Simulation summary

| formula | space group | case | method | result |
|---|---|---|---|---|
| ZrN | P$\bar{6}$m2 | - | optB88-vdW | D(E$_{F}$) 0.916 states/eV per atom; average electron speed at the Fermi level 2.795 10⁵ m/s |
| GeSi$_{5}$N$_{8}$ | Pm | +3% uniaxial strain along [010] | PBE | unit cell dimension a 7.677 Å; unit-cell edge length b 3.044 Å; c lattice constant 7.701 Å; calculated density 3.455 g/cm3; mean nearest-neighbour (NN) spacing 1.753 Å; shortest Si nearest-neighbour distance 1.727 Å |
| Sb$_{2}$OTe$_{2}$ | P4/nmm | - | PBE+D3(BJ) | mean atomic volume 25.7 A^3/atom |
| HfZrTiN3 | P3m1 | +2% uniaxial strain along [0001] | PET-MAD-S 1.6 (machine-learned potential) | mean atomic volume 11.2 A^3/atom |